Calculated properties

Formula  Symmetry  Case  Method  Remark  Result  experimental value
tetragonal CdCl6Cs2Pb  No. 123  -0.5% (001) biaxial strain  PBEsol  -  hole effective mass (harmonic mean over directions) 0.232 m0; strain energy 0.469 meV atom⁻¹; average in-plane stress (tensile positive) -0.337 GPa  -
monoclinic O5SnW  No. 6  +1% (001) biaxial strain  PBEsol  doubtful  hole effective mass (harmonic mean over directions) 2.117 m0  -
monoclinic Al2GaInP4  No. 6  -  r2SCAN  -  hole effective mass (harmonic mean over directions) 0.400 m0  -
cubic HfO2  No. 225  -  LDA  -  hole effective mass (harmonic mean over directions) 0.705 m0  -
orthorhombic BGaN2  No. 25  -  r2SCAN+rVV10  doubtful  hole effective mass (harmonic mean over directions) 0.670 m0  -
monoclinic Al3In2N8Sc3  No. 8  -  r2SCAN  -  hole effective mass (harmonic mean over directions) 0.526 m0  -
trigonal OTe5Zn6  No. 157  -  r2SCAN  -  hole effective mass (harmonic mean over directions) 0.250 m0  -
trigonal Mo2SeTe3  No. 156  -  PBE  -  hole effective mass (harmonic mean over directions) 1.342 m0  -
rhombohedral AlGa3O6  No. 146  -  LDA  -  hole effective mass (harmonic mean over directions) 1.456 m0  -
orthorhombic Li4O8SeTe  No. 38  +1.5% (001) biaxial strain  PBEsol  doubtful  hole effective mass (harmonic mean over directions) 2.711 m0  -
monoclinic AlGaN8Y6  No. 12  with the lattice vectors of Y6ScGaN8  LDA  -  hole effective mass (harmonic mean over directions) 0.466 m0  -
SiO2  P6222  -  GLLB-SC  doubtful  hole effective mass (harmonic mean over directions) 5.817 m0  -
tetragonal AlIn2N3  No. 119  -  PW91  -  hole effective mass (harmonic mean over directions) 0.175 m0  -
TiRuO3  R3c  at 2.5 GPa  GLLB-SC  -  hole effective mass (harmonic mean over directions) 1.313 m0  -
orthorhombic Mo3Se2Te6W  No. 44  -  rVV10  doubtful  hole effective mass (harmonic mean over directions) 1.335 m0  -
CdMnSe2  Cm  +0.75% uniaxial strain along [001]  LDA  doubtful  hole effective mass (harmonic mean over directions) 0.362 m0  -
InGaSSe  Pm  -  LDA  -  hole effective mass (harmonic mean over directions) 0.167 m0  -
trigonal AlGaInP3  No. 156  +2% (0001) biaxial strain  TASK  -  hole effective mass (harmonic mean over directions) 0.291 m0  -
orthorhombic K2Se3  No. 36  -3% (010) biaxial strain  LDA  -  hole effective mass (harmonic mean over directions) 0.486 m0; strain energy 8.767 meV atom⁻¹; average in-plane stress (tensile positive) -1.784 GPa  -
orthorhombic FeP2  No. 58  with the lattice vectors of FeAs2  r2SCAN  -  hole effective mass (harmonic mean over directions) 1.617 m0  -
rhombohedral Al4C3  -  (11-20) biaxial strain, ε∥ = +3.6%, ε⊥ = 0  PBE  -  hole effective mass (harmonic mean over directions) 0.628 m0; strain energy 33.77 meV atom⁻¹; average in-plane stress (tensile positive) 11.96 GPa  -
chalcopyrite MgP2Si  No. 122  +1.5% (001) biaxial strain  PBE  -  hole effective mass (harmonic mean over directions) 0.339 m0; strain energy 2.243 meV atom⁻¹; average in-plane stress (tensile positive) 1.123 GPa  -
rhombohedral GeO8Zr3  No. 166  -  PBEsol  -  hole effective mass (harmonic mean over directions) 1.063 m0  -
orthorhombic BaO6PbSnTi  No. 39  -  LAK  -  hole effective mass (harmonic mean over directions) 1.274 m0  -
hexagonal CdS  No. 186  -  PBE+D3(BJ)  -  hole effective mass (harmonic mean over directions) 0.306 m0  CdS (wurtzite, zincblende): hole mass 0.8 m_e (300 K)
monoclinic Al3As3GaP  No. 8  uniaxially strained by +1.6% along [010], zero transverse strain  WC  -  hole effective mass (harmonic mean over directions) 0.216 m0; strain energy 2.406 meV atom⁻¹; uniaxial stress (+ tensile, − compressive) 2.158 GPa  -
monoclinic Al3GaIn4N8  No. 8  -0.5% (001) biaxial strain  PBE  -  hole effective mass (harmonic mean over directions) 0.392 m0; strain energy 0.616 meV atom⁻¹; average in-plane stress (tensile positive) -1.368 GPa  -
orthorhombic Al2GaN4Y  No. 65  +1.5% (010) biaxial strain  PBE  doubtful  hole effective mass (harmonic mean over directions) 0.606 m0  -
rhombohedral Al4InSb5  No. 160  at p = 1 GPa  PBEsol  -  hole effective mass (harmonic mean over directions) 0.170 m0  -
orthorhombic MoS8W3  No. 44  -  rev-vdW-DF2  -  hole effective mass (harmonic mean over directions) 0.657 m0  -
AlInGaN3  I4mm  on the lattice of ScInGaN3  PBE  -  hole effective mass (harmonic mean over directions) 0.638 m0  -
monoclinic Cd4SeTe3  No. 8  (100) biaxial strain, ε∥ = +2.4%, ε⊥ = 0  r2SCAN  -  hole effective mass (harmonic mean over directions) 0.215 m0; strain energy 10.16 meV atom⁻¹; average in-plane stress (tensile positive) 2.108 GPa  -